According to r2SCAN meta-GGA, Co2FeMn [P4/mmm] has a formation enthalpy of -0.20 eV atom⁻¹.
According to HSE06 with spin-orbit coupling, HgAg2GeTeSe3 [Cm] has an Eg (HSE06+SOC) of 0.32 eV, a VB-edge spin splitting Δv from HSE06 of 18 meV, a linear spin-splitting coefficient at the valence band maximum (HSE06) of 0.98 eV Å, a Rashba contribution to the spin texture at the valence band edge (HSE06) of 76 %, a HSE06 VB-edge uniaxial spin fraction of 92 % and an overall proportion of VBM spin polarization along one axis from HSE06 of 85 %.
At the r2SCAN meta-GGA level, GaNiSm [Pnma] shows an atomic volume of 18.4 Å³/atom.
According to r2SCAN+rVV10, Rh2Cr2N [R-3m] has a volumetric mass density of 9.45 g cm⁻³, a formation energy ΔEcp relative to the most competing phases of 130 meV atom⁻¹, an E_coh of 5.12 eV atom⁻¹ and an electronic DOS g(EF) of 0.69 per eV per atom.